## AlCuCoTi (No. 99), (001) in-plane biaxial strain of -0.8%
GGA-PBEsol results
D(E) averaged from about 0.2 eV below to about 0.2 eV above EF: 0.693 states/eV per atom
average vF: 3.002 10⁵ m/s
elastic strain energy: 1.397 meV atom⁻¹
average in-plane stress (tensile positive): -1.718 GPa

## B2 FeCo (No. 221)
revTPSS results
remark: doubtful
average vF: 3.911 10⁵ m/s

## Cs4HfSnI12 (R-3m)
GGA-PBE results
remark: doubtful
direction-averaged hole mass mh (harmonic mean): 1.021 mₑ

## PtSe2, two-dimensional crystal, +0.5% in-plane uniaxial strain perpendicular to the shortest lattice vector
r²SCAN results
electron affinity: 4.39 eV

## GeTiO3 (No. 99)
GGA-PBE results
crystallographic density Dx: 4.218 g/cc
average nearest-neighbor distance: 1.919 angstrom
lattice constant a: 3.755 angstrom
lattice constant c: 4.705 angstrom
mean Ge-site bond distance (CN = 8): 2.558 angstrom

## HfCuBaO4 (No. 107), at a pressure of 8 GPa
GGA-PBEsol results
cell volume per atom: 12.5 Å3/atom

## VPdCa2O5 (No. 2)
r²SCAN results
largest on-site spin moment: 0.850 μB

## Mg2C2O3S3 (No. 5)
PBE0@PBE results
calculated minimum direct band gap: 4.741 eV

## SnPb5S4Se2 (No. 1)
GGA-PBEsol results
enthalpy of formation: -0.54 eV per atom

## Ta2AlLaO8 (No. 5), (100) plane strained biaxially by +2%, remaining dimensions unchanged
HSE results
calculated minimum direct band gap: 5.006 eV

## NiCu3 (R-3m)
GGA-PBE results
D(E) averaged from about 0.2 eV below to about 0.2 eV above EF: 0.513 states/eV per atom
average vF: 5.426 10⁵ m/s

## Al2Y (No. 227), (001) in-plane biaxial strain of +1.5%
PET-OMAD-S (machine-learned potential) results
cell volume per atom: 20.2 Å3/atom